First-principles data

formula & system & method & remark & result \\
\hline
elementary step N2H4* + F* ⟶ NH2NH* + HF* on F-precovered Rh(111) at 9.9 F per nm² & surface cell area 1.01 nm² & harmonic transition-state theory on optB88-vdW//rev-vdW-DF2 & the same calculation in rev-vdW-DF2 missed its lab check on clean surfaces' barriers & log10 of the forward rate constant in s⁻¹ (200 °C, per site at unit coverages) 7.0; log10 of the forward rate constant in s⁻¹ (300 °C, per site at unit coverages) 8.0; log10 of the forward rate constant in s⁻¹ (400 °C, per site at unit coverages) 8.8 \\
adsorbed Al(CH3)ClI → adsorbed Al(CH3)I + adsorbed Cl on θ-CuAl2(101) with Al/Cu termination & - & harmonic transition-state theory on r2SCAN+rVV10//rev-vdW-DF2 & the same calculation in rev-vdW-DF2 missed its lab check on barriers & log10 of the forward rate constant in s⁻¹ (200 °C) 12.1; log10 of the forward rate constant in s⁻¹ (300 °C) 12.2; log10 of the forward rate constant in s⁻¹ (400 °C) 12.3; log10 of the backward rate constant in s⁻¹ (300 °C, per site at unit coverages) 11.8; log10 of the reaction probability per collision from the gas (300 °C) 0.0 \\
reaction Hf(NH2)(Cp)* → HfCp(NH)* + H* on Hf/N-terminated HfN(100) & - & harmonic transition-state theory on RPBE//rev-vdW-DF2 & the barrier may be too low, as DFT didn't follow the whole path & log10 of the forward rate constant in s⁻¹ (200 °C) 6.3; log10 of the forward rate constant in s⁻¹ (300 °C) 7.4; log10 of the forward rate constant in s⁻¹ (400 °C) 8.3; log10 of the backward rate constant in s⁻¹ (300 °C, per site at unit coverages) 2.7 \\
reaction Ni(iPr-dad)2* → Ni(iPr-dad)* + iPr-dad* on Al/Ni-terminated NiAl(110) precovered with 7.3 CH3 per nm² & 1.64 nm² cell, iPr-dad: 1,4-diisopropyl-1,4-diazabutadiene & harmonic transition-state theory on r2SCAN+rVV10//rev-vdW-DF2 & the same calculation in rev-vdW-DF2 missed its lab check on clean surfaces' barriers; may be too fast, as any rise to the separated fragments isn't counted & log10 of the forward rate constant in s⁻¹ (200 °C) -5.5; log10 of the forward rate constant in s⁻¹ (300 °C) -2.2; log10 of the forward rate constant in s⁻¹ (400 °C) 0.1; log10 of the reaction probability per collision from the gas (300 °C, if the layer doesn't block it) -14.2 \\
Si3H8* dissociation to SiH3SiH2SiH2* + H* on the (10-12) face of Si-terminated NbSi2 carrying 3.9 N(CH3)2 per nm² & surface cell area 1.53 nm² & harmonic transition-state theory on RPBE//rev-vdW-DF2 & an adsorbed state may be short-lived; it may split as it lands; the surface itself rearranges; the layer rearranges into a higher form than its reference, and a lower one may exist; the reactant is unbound in this method, so this means little & log10 of the forward rate constant in s⁻¹ (200 °C) -0.4; log10 of the forward rate constant in s⁻¹ (300 °C) 1.3; log10 of the forward rate constant in s⁻¹ (400 °C) 2.5 \\
reaction Mo(PhMe)2* → Mo(PhMe)* + PhMe* on Mo(110) precovered with 1.1 PhMe per nm² & surface cell area 1.75 nm² & harmonic transition-state theory on RPBE//rev-vdW-DF2 & the barrier may be far too high, as the path may not begin at the reactant's lowest pose; the path may rise further; only an estimate, as no saddle converged; may be too fast, as any rise to the separated fragments isn't counted; the reactant is unbound in this method, so this means little & log10 of the forward rate constant in s⁻¹ (200 °C) 2.9; log10 of the forward rate constant in s⁻¹ (300 °C) 4.6; log10 of the forward rate constant in s⁻¹ (400 °C) 5.8 \\
the reaction Cu(hfac)(vtms)* + H* → Cu(vtms)* + Hhfac* on Al/Cu-terminated η2-CuAl(001) (axes b < c < a) & Hhfac: hexafluoroacetylacetone (enol), hfac: hexafluoroacetylacetonate, vtms: vinyltrimethylsilane, SiC5H12 & harmonic transition-state theory on optB88-vdW//rev-vdW-DF2 & the same calculation in rev-vdW-DF2 missed its lab check on barriers; the saddle is only one stage's, and another may be higher; DFT didn't follow the whole path & log10 of the forward rate constant in s⁻¹ (200 °C, per site at unit coverages) -3.7; log10 of the forward rate constant in s⁻¹ (300 °C, per site at unit coverages) -0.8; log10 of the forward rate constant in s⁻¹ (400 °C, per site at unit coverages) 1.2; log10 of the backward rate constant in s⁻¹ (300 °C, per site at unit coverages) 2.1 \\
the reaction RuCl2(CO)3* → RuCl(CO)3* + Cl* on Ru(0001) precovered with 7.9 NH per nm² & 1.02 nm² cell & harmonic transition-state theory on RPBE//rev-vdW-DF2 & the layer rearranges into a higher form than its reference, and a lower one may exist; the barrier may be too high, as the path starts above the reactants' lowest state; may be too fast, as any rise to the separated fragments isn't counted & log10 of the forward rate constant in s⁻¹ (200 °C) 7.7; log10 of the forward rate constant in s⁻¹ (300 °C) 8.7; log10 of the forward rate constant in s⁻¹ (400 °C) 9.4 \\
decomposition of surface-bound SiF2CH3 to surface-bound SiFCH3 and fluorine adatom on Pt(111) & - & harmonic transition-state theory on RPBE//rev-vdW-DF2 & - & log10 of the forward rate constant in s⁻¹ (200 °C) -5.7; log10 of the forward rate constant in s⁻¹ (300 °C) -2.5; log10 of the forward rate constant in s⁻¹ (400 °C) -0.2; log10 of the backward rate constant in s⁻¹ (300 °C, per site at unit coverages) 10.6 \\
acetylacetonate complex Ir(acac)(CO)2* splitting into Ir(acac)(CO)* and CO* on Ir(111) precovered to 23.0 B per nm² & 1.61 nm² cell, acac: acetylacetonate & harmonic transition-state theory on r2SCAN+rVV10//rev-vdW-DF2 & the same calculation in rev-vdW-DF2 missed its lab check on clean surfaces' barriers; the layer has a lower arrangement that the search missed; the barrier may be far too high, as the path may not begin at the reactant's lowest pose; the surface itself rearranges; the search may have missed a lower arrangement of the layer; may be too fast, as any rise to the separated fragments isn't counted & log10 of the forward rate constant in s⁻¹ (200 °C) 6.0; log10 of the forward rate constant in s⁻¹ (300 °C) 7.5; log10 of the forward rate constant in s⁻¹ (400 °C) 8.6; log10 of the reaction probability per collision from the gas (300 °C) 0.0 \\
SiH3* dissociation to SiH2* + H* on the Ru/Si termination of CsCl-type RuSi(110), Si-precovered at 14.4 nm⁻² & surface cell area 0.97 nm² & harmonic transition-state theory on r2SCAN+rVV10//rev-vdW-DF2 & the same calculation in rev-vdW-DF2 missed its lab check on clean surfaces' barriers; the surface itself rearranges; the barrier may be too high, as the path starts above the reactants' lowest state & log10 of the forward rate constant in s⁻¹ (200 °C) 3.5; log10 of the forward rate constant in s⁻¹ (300 °C) 4.9; log10 of the forward rate constant in s⁻¹ (400 °C) 5.9; log10 of the backward rate constant in s⁻¹ (300 °C, per site at unit coverages) 4.8 \\
Si2Cl6* → SiCl2SiCl3* + Cl* step on IrSi(011) with Si termination, axes b < a < c, and 5.1 F per nm² preadsorbed & surface cell area 1.57 nm² & harmonic transition-state theory on optB88-vdW//rev-vdW-DF2 & the same calculation in rev-vdW-DF2 missed its lab check on clean surfaces' barriers; the saddle has no imaginary mode on a rigid slab; may be too fast, as any rise to the separated fragments isn't counted & log10 of the forward rate constant in s⁻¹ (200 °C) -4.1; log10 of the forward rate constant in s⁻¹ (300 °C) -1.3; log10 of the forward rate constant in s⁻¹ (400 °C) 0.6; log10 of the reaction probability per collision from the gas (300 °C, if the layer doesn't block it) -12.5 \\
the reaction ZrCp2Cl2* + AlCl2* → ZrCp2Cl* + AlCl3* on Al-terminated D023-ZrAl3(110) & - & harmonic transition-state theory on rev-vdW-DF2 & this method missed its lab check on barriers; a lower minimum lies just before the saddle & log10 of the forward rate constant in s⁻¹ (200 °C, per site at unit coverages) 13.0; log10 of the forward rate constant in s⁻¹ (300 °C, per site at unit coverages) 13.1; log10 of the forward rate constant in s⁻¹ (400 °C, per site at unit coverages) 13.1 \\
fragmentation of surface-bound Co(CH2CHCH2)(CO)3 into Co(CH2CHCH2)(CO)2 and CO adsorbates on Si-terminated CoSi2(111) after preadsorption of 6.1 × 10¹⁴ I atoms/cm² & surface cell area 1.49 nm² & harmonic transition-state theory on r2SCAN+rVV10//rev-vdW-DF2 & the same calculation in rev-vdW-DF2 missed its lab check on clean surfaces' barriers; the barrier may be far too high, as the path may not begin at the reactant's lowest pose; the layer rearranges into a higher form than its reference, and a lower one may exist; the search may have missed a lower arrangement of the layer; no saddle was found on the path; may be too fast, as any rise to the separated fragments isn't counted & log10 of the forward rate constant in s⁻¹ (200 °C) 9.3; log10 of the forward rate constant in s⁻¹ (300 °C) 9.9; log10 of the forward rate constant in s⁻¹ (400 °C) 10.4; log10 of the reaction probability per collision from the gas (300 °C, if the layer doesn't block it) -3.2 \\
SiH2Cl2* dissociation to SiHCl2* + H* on the (111) face of Si-terminated NiSi2 carrying 1.7 PF3 per nm² & surface cell area 1.15 nm² & harmonic transition-state theory on rev-vdW-DF2 & this method missed its lab check on clean surfaces' barriers; an adsorbed state may be short-lived & log10 of the forward rate constant in s⁻¹ (200 °C) 7.9; log10 of the forward rate constant in s⁻¹ (300 °C) 8.7; log10 of the forward rate constant in s⁻¹ (400 °C) 9.2; log10 of the backward rate constant in s⁻¹ (300 °C, per site at unit coverages) 1.5 \\
elementary step SiF2I* + * → SiF2* + I* on Mo5Si3(110) with Si termination & - & harmonic transition-state theory on rev-vdW-DF2 & this method missed its lab check on barriers & log10 of the forward rate constant in s⁻¹ (200 °C) 9.9; log10 of the forward rate constant in s⁻¹ (300 °C) 10.4; log10 of the forward rate constant in s⁻¹ (400 °C) 10.7; log10 of the backward rate constant in s⁻¹ (300 °C, per site at unit coverages) 1.2 \\